First-principles data

With LAK on r2SCAN geometries, we obtain for an O atom (bonded to 2 Ga and 1 Zn at 1.78 to 1.98 Å) in InGaZnO4 in the amorphous phase (defect-free, quenched sample 8) (remark: such values missed their lab check; a learned potential made the glass) a quadrupole coupling C_Q of ¹⁷O of 4.10 MHz.